Calculated properties

[r2SCAN+rVV10] Pd5Bi2 (space group C2/m): density = 12.69 g cm⁻³, decomposition energy ΔE_d (compound minus competing phases) = -8 meV atom⁻¹, E_coh = 4.18 eV/atom, total density of states (TDOS) at E_F = 0.39 per eV per atom